{"formula": "AlIn2GaAsP3", "sg": "Cm", "xc": "DFT-HSE06", "remark": "doubtful: it includes the strain energy of another functional's geometry", "alloy formation enthalpy from the P-42m parent compounds AlIn2GaAs4 and AlIn2GaP4 [meV per atom]": 4.898}
{"formula": "ordered Al0.25In0.5Ga0.25As0.75P0.25", "sg": "Cm", "xc": "MS2", "remark": "doubtful: it includes the strain energy of another functional's geometry", "alloy formation enthalpy from the P-42m parent compounds AlIn2GaAs4 and AlIn2GaP4 [meV per atom]": 4.659}
{"formula": "ordered Al0.25In0.5Ga0.25As0.5P0.5", "sg": "Cmm2", "xc": "DFT-PBEsol", "alloy formation enthalpy from the P-42m parent compounds AlIn2GaAs4 and AlIn2GaP4 [meV per atom]": 6.514}